formula & space group & method & remark & highest phonon wavenumber at q = 0 (without LO–TO splitting) [cm^-1] \\
\hline
intermetallic V$_{3}$Pd & Pm$\bar{3}$m & PET-OMat-S (machine-learned potential) & without LO-TO splitting & 268 \\
N$_{2}$OTaY & Ima2 & r2SCAN & without LO-TO splitting & 929 \\